Computed values

r2SCAN with HSE06 band edges run on 4H-SiC, erbium on the carbon site, Wyckoff 2a site, 4-fold coordinated by Si, mean neighbour distance 1.89 Å (remark: the host's gap may be too narrow; this method missed its lab check; 4f levels left out) finished: (2+/1+) defect level above the top of the valence band = 2.09 eV, (2+/1+) defect level below the bottom of the conduction band = 1.05 eV, (1+/1-) defect level above the top of the valence band = 2.61 eV, (1+/1-) defect level below the bottom of the conduction band = 0.53 eV
r²SCAN run on a-InGaZnO (In:Ga:Zn = 1:1:2), O atom (bonded to 1 In, 1 Ga and 1 Zn; 3.89 Å from the defect) at an O vacancy (charge +2; the missing O was bonded to 2 Ga and 1 Zn; nearest metals Ga at 2.1 Å, Zn at 2.4 Å, Zn at 3.1 Å, Ga at 3.2 Å and Zn at 3.5 Å) (remark: such values missed their lab check; a learned potential made the glass) finished: ¹⁷O quadrupole coupling C_Q (eQV_zz/h) = 3.88 MHz, quadrupolar asymmetry = 0.57
r²SCAN run on amorphous indium zinc oxide (1:5 In:Zn) with one O replaced by N, at the oxygen site with four zinc nearest neighbours at 1.93, 1.99, 2.04 and 2.07 Å prior to defect formation (remark: a learned potential made the glass; not checked against measurements, and a related check on crystals missed; one site in one model; in a larger cell the conduction band may take its electrons) finished: reaction energy for filling the oxygen vacancy with ½N2 (charge state 0 → -1, Fermi level at the CBM, negative if favorable) = 0.88 eV, reaction energy for filling the oxygen vacancy with ½N2 (charge state +2 → -1, Fermi level at the CBM, negative if favorable) = 2.11 eV
rev-vdW-DF2//r2SCAN+rVV10 run on bare W(110) surface, reaction Hf(NMe2)4 → Hf(NMe2)3* + NMe2* (Hf(NMe2)4 = tetrakis(dimethylamido)hafnium) at a full inhibitor layer of ethanol (bound by EtOH → C2H5O* + ½ H2; 6.7 per nm²), surface cell area 1.48 nm² (remark: not checked against measurements; a higher saddle may lie on the way; the inhibitors move aside, over an unknown barrier) finished: ΔE‡ relative to the separated reactants = 3.48 eV, barrier height measured from the adsorbed state = 4.08 eV, inhibitor-induced shift in transition-state energy (inhibited minus uninhibited surface, each at its best site) = 6.48 eV
r²SCAN run on one additional H atom incorporated in an amorphous Ti37Al27C36 matrix, in one simulation cell, at the energetically most favorable site, 1.92, 1.99, 2.03 and 2.22 Å from neighboring Ti atoms (remark: a learned potential made the glass) finished: H Bader charge = -0.58 e, estimated hydrogen partial volume v_H = 1.7 Å^3, max. host atom displacement (Al moves most) = 0.14 Å
r²SCAN run on O dangling bond (backed by one Si) with added H near the interface of SiO2 on Si(001) (model 4), in the amorphous SiO2, 7.4 Å away from interface 1 (remark: one site in one model; this method missed its lab check) finished: O-H bond distance, charge state 0 = 0.964 Å, O-H stretch harmonic vibrational frequency in the 0 charge state = 3748 cm-1, anharmonic O–H stretching frequency, charge state 0 = 3547 cm-1, harmonic vibrational frequency of the O-D stretch, charge 0 = 2728 cm-1, anharmonic O-D LVM wavenumber, q = 0 = 2622 cm-1
RPBE//rev-vdW-DF2 run on the reaction Cu(hfac)(vtms)* → Cu(vtms)* + hfac* on Al-terminated θ-CuAl2(001) precovered with 21.9 Cu per nm², 1.83 nm² cell, hfac: hexafluoroacetylacetonate, vtms: vinyltrimethylsilane, SiC5H12 (remark: the surface itself rearranges; the layer rearranges into a lower form than its reference; it may split as it lands; the saddle has no imaginary mode on a rigid slab; counts from the reactant's rearranged layer; the layer is metastable; the reactant is unbound in this method, so this means little; the top lies below the separated reactants or products) finished: barrier height from the adsorbed reactant to the transition state = -0.05 eV
transition-state theory on HSE06-D3(BJ)//r2SCAN+rVV10 run on amorphous SiO2 with a methylated surface, used as a model of SiOCH, having 2.8 Si-CH3 and 1.4 OH per square nanometer, reaction [C4H10O3P]* + Ru(chd)(CO)3 → [C4H10O3P]Ru(chd)(CO)2* + CO (Ru(chd)(CO)3 = tricarbonyl(1,3-cyclohexadiene)ruthenium) at a full inhibitor layer of butylphosphonic acid (bound by BuPO3H2 + OH* → PC4H10O3* + H2O; 0.7 per nm²), 1.45 nm² periodic slab, gas held at 10 Pa (remark: not checked against measurements; an unconfirmed saddle; one patch of a glass that a learned potential made; the slab may have a lower form; with estimated vibrations) finished: log10(r_net / s⁻¹) per site at 150 °C, competing reactions neglected = -25.3, log10(r_net / s⁻¹) per site at 250 °C, competing reactions neglected = -20.9, log10(r_net / s⁻¹) per site at 350 °C, competing reactions neglected = -18.0
PW6B95-D3(BJ)//ωB97X-D3(BJ) run on gas-phase ligand exchange Ir(MeCp)(chd) + AlCl3 → Ir(chd)Cl + Al(MeCp)Cl2, chd: 1,3-cyclohexadiene (remark: not checked against measurements) finished: enthalpy change of the reaction at 298 K = 139.4 kJ/mol
transition-state theory on HSE06-D3(BJ)//r2SCAN+rVV10 run on Cl-covered Si(001)-2×1, strained by −3.0% in its plane, reaction H(g) + Cl* → HCl(g) (abstraction by a radical) at a surface Si atom, 2.22 nm² cell (remark: r2SCAN+rVV10 missed its lab check on barriers) finished: log10 of the number of barrier crossings per second per free site from the gas at 1 Torr, 400 °C = 3.3, log10 of the number of barrier crossings per second per free site from the gas at 1 Torr, 600 °C = 4.0, log10 of the number of barrier crossings per second per free site from the gas at 1 Torr, 800 °C = 4.4, log10 of the number of barrier crossings per second per free site from the gas at 1 Torr, 1000 °C = 4.7
HSE run on an O vacancy near the interface of orthorhombic Hf0.5Zr0.5O2(100) on amorphous SiO2, 5.7 Å into the amorphous SiO2 from interface 1, at a site bonded to 2 Si (remark: one site in one model; this method missed its lab check) finished: 29Si isotropic hyperfine interaction at the main spin-bearing atom, charge state +1 = -1077.8 MHz
DD-r2SCAN run on monoclinic HfO2, interstitial molybdenum atom, M_tot = 1 μ_B at q = +5, M_tot = 2 μ_B at q = +4 (remark: the spin is unsure; an unsure charge correction; such values missed their lab check) finished: vertical PL energy, conduction band electron captured by the defect at q = +5 = 3.98 eV, Franck-Condon photoionization energy for electron release from charge +4 = 5.96 eV
r2SCAN+rVV10//rev-vdW-DF2 run on IrF6(a) → IrF5(a) + F(a) on the Ir(111) facet (remark: this method puts whole depositions too far uphill) finished: reaction energy with each species adsorbed separately = -0.82 eV
rev-vdW-DF2 run on MoCl/MoSi2(10-11) (hexagonal phase, Si termination) finished: shortest Mo–Si bond length between adsorbate and surface = 2.32 Å, minimum Mo-Mo bond length between adsorbate and surface = 2.66 Å, intramolecular Mo–Cl bond length of the adsorbed species = 2.27 Å
transition-state theory on rev-vdW-DF2//r2SCAN+rVV10 run on beta-Si3N4 (0001) surface, 6.0 NH2/nm² + 6.0 NH/nm², reaction N-Hf(NH2)2(NEtMe)* + NH3 → N-Hf(NH2)3* + HNEtMe (co-reactant's ligand exchange; following N-H* + Hf(NEtMe)4 → N-Hf(NEtMe)3* + HNEtMe and then N-Hf(NEtMe)3* + NH3 → N-Hf(NH2)(NEtMe)2* + HNEtMe and then N-Hf(NH2)(NEtMe)2* + NH3 → N-Hf(NH2)2(NEtMe)* + HNEtMe; the grafted Hf is bonded to one NH and one NH2 of the surface), 1.50 nm² supercell (remark: r2SCAN+rVV10 missed its lab check on barriers) finished: log10 of the number of barrier crossings per second per free site from the gas at 1 Torr, 100 °C = -0.7, log10 of the number of barrier crossings per second per free site from the gas at 1 Torr, 200 °C = -0.1, log10 of the number of barrier crossings per second per free site from the gas at 1 Torr, 300 °C = 0.4, log10 of the number of barrier crossings per second per free site from the gas at 1 Torr, 400 °C = 0.7, log10[k(100 °C)/s⁻¹], starting from the adsorbed state = 3.6, log10[k(200 °C)/s⁻¹], starting from the adsorbed state = 5.5
LAK + Boltzmann transport with a constant mean free path run on Ge2 Zr1 (Cmcm, #63), geometry optimized at the r²SCAN level, axis convention c < a < b (remark: the same calculation in r2SCAN missed its lab check; so anisotropic that a polycrystal's value can lie far from the mean) finished: ordinary low-field Hall coefficient R_H for B ∥ a at 295 K (negative for electrons) = -29.9 ×10⁻¹⁰ m³/C, low-field ordinary Hall constant at 295 K for a field applied along the b direction (positive if hole-like) = -7.61 ×10⁻¹⁰ m³/C, low-field ordinary R_H (295 K, H ∥ c) = -31.1 ×10⁻¹⁰ m³/C, ordinary Hall coefficient R_0 in the weak-field limit at 295 K, averaged over directions (negative for electron-like carriers) = -22.9 ×10⁻¹⁰ m³/C
rev-vdW-DF2 run on dissociation step *CCHCHC → *CHCHC + *C on the (111) facet of Rh (remark: this method missed its lab check) finished: barrier height from the adsorbed reactant to the transition state = 1.53 eV
PBE0-D3(BJ)//ωB97X-D3(BJ) run on the gas-phase dissociation RuO2F → RuOF + O (remark: not checked against measurements; a ground state's spin is unsure) finished: BDE at 0 K = 4.61 eV
RPBE//rev-vdW-DF2 run on reaction Ru(EtCp)(dmpd)* → Ru(EtCp)* + dmpd* on Ru(0001), dmpd: 2,4-dimethylpentadienyl (remark: this method puts whole depositions too far uphill; an adsorbed state has a lower form, perhaps behind a barrier) finished: reaction energy with each species adsorbed separately = -2.04 eV
r²SCAN run on Al1 Ni1 (Pm-3m, #221), interstitial hydrogen atom, energetically preferred site, H with 2 neighboring Ni finished: Bader charge on H = -0.62 e, H Bader volume = 4.4 Å^3
r2SCAN+rVV10//rev-vdW-DF2 run on CH adsorbed on silicon-terminated CoSi2(111) after deposition of 16.1 at./nm² of silicon, supercell area of 1.12 nm² (remark: the same calculation in rev-vdW-DF2 missed its lab check on clean surfaces) finished: formation energy referenced to gas-phase CH4 and H2 = 2.45 eV, ΔΔE_ads vs. clean surface (positive = weaker binding) = 0.55 eV
ωB97M(2)//PBE0-D3(BJ) run on the gas-phase reaction Hf(NMe2)4 + NH3 → Hf(NH2)(NMe2)3 + HNMe2 (remark: not checked against measurements; the barrier from the reactants' complex may be much higher) finished: single-step enthalpy of the transition state relative to separated reactants at 298 K = 9.9 kJ/mol
r2SCAN (VASP) run on Au (Fm-3m, #225), Bi substituting for Au at an intrinsic stacking fault (ISF) on (111) finished: ΔV_rel at a site remote from the fault plane = 11.4 Å^3
HSE06 on r2SCAN+rVV10 geometries run on HfO2:Fe (Pca2₁, 6.25% cation-site substitution, 1.56% of O sites vacant for charge balance), zero external stress, single Hf30Fe2O63 SQS cell, concerted ferroelectric switching by O migration across the cation layers via Pbcm finished: computed band-gap energy (at the transition state) = 3.68 eV
LAK on r2SCAN geometries run on a-Ga-Zn-O (cation ratio Ga:Zn = 1:5), Zn atom (neighbours O at 1.90, 1.92 and 1.98 Å; H at 1.72 Å; nearest metal Ga at 2.85 Å; 1.72 Å from the defect) at interstitial H (charge 0; as H on metal; nearest metals Zn at 1.6 Å, Zn at 1.7 Å, Zn at 2.6 Å, Zn at 2.7 Å and Ga at 3.3 Å) (remark: a learned potential made the glass; the structure isn't a minimum in HSE06; this form is never the stable one in HSE06) finished: atomic s spin population ρ_s in the PAW sphere = -0.007 electrons, p-projected spin density integrated over the atomic PAW sphere = 0.003 electrons, d-orbital spin population in the atom's PAW sphere = 0.045 electrons
HSE06 on r2SCAN geometries run on a-InGaZnO4 at a low density of 5.53 g/cm³, O atom (bonded to 1 In and 3 Zn; 2.37 Å from the defect) at an O vacancy holding one H (charge -1; as H on metal; the missing O was bonded to 1 In, 1 Ga and 2 Zn; nearest metals Zn at 1.9 Å, Ga at 1.9 Å, In at 2.3 Å, Zn at 2.4 Å and Ga at 3.5 Å) (remark: such values missed their lab check; a learned potential made the glass; it may ionize in a larger cell; metals trap two of the electrons, and in HSE06 such forms are almost never as stable as charge +1; the sign means little, as η is near 1) finished: ¹⁷O quadrupole coupling C_Q (eQV_zz/h) = 0.89 MHz
r2SCAN+rVV10 run on slab model of the monoclinic Hf0.5Zr0.5O2 (-111) surface (P21/c, free-standing, 3 cation layers), Hf and Zr alternating from plane to plane, clean and uncapped (remark: not checked against measurements) finished: distance between cation planes 1 and 2, counting inward from the surface (average of top and bottom faces) = 3.165 Å
a collision-limit estimate on r2SCAN-D4//PBE0-D3(BJ) run on the gas-phase reaction Zr(NH2)(NMe2)3 → Zr(NH2)(NMe2)2 + NMe2 (remark: not checked against measurements) finished: log10 of the upper limit to the high-pressure-limit rate constant (s⁻¹) at 200 °C = -17.9, log10 of the upper limit to the high-pressure-limit rate constant (s⁻¹) at 300 °C = -11.5, log10 of the upper limit to the high-pressure-limit rate constant (s⁻¹) at 400 °C = -7.0
HSE run on hexagonal La2O3 (P-3m1), interstitial H next to interstitial H, in its lowest form at each charge (remark: not checked against measurements) finished: lowest principal elastic dipole moment at charge 0 (positive sign: defect expands the lattice) = 1.0 eV, intermediate principal elastic dipole component, charge 0 (sign convention: positive = expansive) = 2.9 eV, largest principal value of the elastic dipole tensor in charge state 0 (positive for lattice expansion) = 3.5 eV
r2SCAN+rVV10 run on wurtzite GaN with 8.33% Yb on the cation sublattice, unstressed, one Ga44Yb4N48 SQS, +P to −P along the lowest unconstrained path located, 48 f.u. switched (remark: not checked against measurements) finished: transition-state energy for polarization switching, relative to the initial polar state = 104.2 meV per formula unit
r2SCAN+rVV10 run on a-SiOCN (11 at.% H, Si40O40N18C10H14 supercell), one NH3 molecule, solute at rest in its lowest-energy site in one amorphous cell, centred 1.99 Å from the nearest atom of the solute-free host, minimum solute–host separation r(N–H) = 1.87 Å (remark: the glass is a bond-switching model) finished: highest harmonic frequency from the guest-only partial Hessian = 3540 cm-1, 2nd highest guest harmonic frequency in the frozen-host approximation = 3540 cm-1, guest harm. vib. freq. (3rd highest, glass fixed) = 3430 cm-1, rigid-host harmonic frequency ω of guest mode 4 (in descending order of frequency) = 1650 cm-1, rigid-host harmonic frequency ω of guest mode 5 (in descending order of frequency) = 1630 cm-1, rigid-host harmonic frequency ω of guest mode 6 (in descending order of frequency) = 1130 cm-1
r2SCAN+rVV10 run on low-k organosilicate glass (SiCOH) with a 1:1 CH3:Si ratio (Si22C22O33H66 supercell), reaction Si-CH3 + HF → Si-F + CH4 of one molecule with one Si-CH3 bond, TS geometry, one site chosen for a low TS energy (before reaction: bond length 1.85 Å, Si under attack bound to 2 O and 2 C, departing C bound to 3 H and 1 Si at 111°, 111° and 113° from the bond) (remark: the glass is a bond-switching model) finished: net Bader charge of the silicon atom under attack = 3.07 e, Bader effective charge of the departing C atom = -0.68 e, Bader charge on the F atom of the molecule = -0.80 e, Bader charge on the transferred H atom = 0.44 e